DFT results

Within DFT (r2SCAN), iridium platinum beryllium silicide (Ir₂Pt₆BeSi₃) (R3m) is found to have a density of 15.51 g cm⁻³, a ΔE vs. competing phases of 8 meV atom⁻¹, a cohesive energy per atom of 6.23 eV/atom and a Fermi-level density of states of 0.29 per eV per atom.